Simulation summary

At the HSE06+D3(BJ) level, trigonal WMoS3Se (P3m1) (+3.6% uniaxial strain along [0001]) shows a calculated smallest direct gap of 1.469 eV.
At the r2SCAN level, trigonal Co2GaGe2 (P-3m1) shows a resistivity times mean free path, ρλ (along c) of 28.31 10⁻¹⁶ Ω m².
At the vdW-DF level, Hf5ZrO3 (P31m) (remark: without LO-TO splitting) shows a top optical phonon of 378 cm⁻¹.
At the LDA level, tetragonal V2Ir3Mg (P4/mmm) (remark: doubtful: it includes the strain energy of another functional's geometry) shows an energy of formation of -0.4 eV per atom.
At the HSE06 level, orthorhombic CeIrPt (Imma) shows an energy of formation of -1.0 eV per atom.
According to WC, trigonal Cs2La2SSe3 (P3m1) (-0.75% biaxial strain in the (0001) plane) has a calculated smallest direct gap of 2.320 eV.
At the OFR2 level, HfMoN (P4/nmm) shows a density of states within about 0.2 eV of the Fermi level of 0.386 states/eV per atom.
According to r2SCAN, KLi2As (R-3m) has a density of 2.258 g/cm³, a mean distance to the nearest neighbour of 2.716 Å, a lattice constant a of 4.417 Å, a lattice constant c of 16.70 Å and a mean distance from the K site to its 2 nearest neighbours of 3.140 Å.